Calculated properties

crystal, space group, system, method, remark, result
In₃Au₃Ni₃Pd, "P3m1, trigonal", -, SOGGA11, -, "near-Fermi-level density of states (DOS, window half-width ≈ 0.2 eV) 0.571 states/eV per atom"
M-carbon (C), C2/m, -, DFT-PBEsol, -, lowest zone-center optical phonon frequency (negative if imaginary) 475.4 cm⁻¹
Co2Au5Si, Pbam, -, HISS, -, magnetic moment per atom 0.45 μ_B/atom
Sr3SnS, Pm-3m, -, DFT-PBEsol, -, bulk modulus 35 GPa
SnNi₅, "C2/m, monoclinic", -, MACE-MPA-0 (machine-learned potential), without LO-TO splitting, ω_max(Γ) 264 cm⁻¹
Ga₇P₆Sb, "Cm, monoclinic", -, BEEF-vdW, -, calculated smallest direct gap 0.987 eV
A15 AlNb₃, -, -, TASK, -, "near-Fermi-level density of states (DOS, window half-width ≈ 0.2 eV) 1.374 states/eV per atom"
Al₂Co₄MnCr, "R3̄m, rhombohedral", -, HSE12, -, calculated energy band gap 0.00 eV
VTi₂Si₃, "Amm2, orthorhombic", ε_biax = -1% in the (010) plane, DFT-r2SCAN, -, "near-Fermi-level density of states (DOS, window half-width ≈ 0.2 eV) 0.576 states/eV per atom; strain energy E_s 2.242 meV per atom; mean in-plane stress σ_∥ (positive = tensile) -2.343 GPa"
BiAs3Se6, P21/m, +1.5% biaxial strain in the (001) plane, B3LYP, -, calculated energy band gap 1.48 eV
wurtzite AlAs, P63mc, -, rSCAN, -, hole effective mass (harmonic mean over directions) 0.332 mₑ
MoNb₂TaS₈, "Pmm2, orthorhombic", at a pressure of 1.5 GPa, GFN1-xTB (tight binding), -, calculated energy band gap 0.00 eV